First-principles data

transition-state theory on rev-vdW-DF2//r2SCAN+rVV10 gives H2O adsorbed on a full inhibitor layer of HCOOH (bound by HCOOH + OH* → CHO2* + H2O; 4.1 per nm²) on amorphous SiO2 with 4.1 OH/nm² (1.45 nm² slab cell, gas phase at 10 Pa) (remark: r2SCAN+rVV10 missed its lab check on layers' densities and losses; one patch of a glass that a learned potential made; the reference surface relaxed to a lower form; the slab has a lower form) a log10 of the equilibrium fractional coverage by the intact molecule, ignoring reactions (250 °C) of -6.4.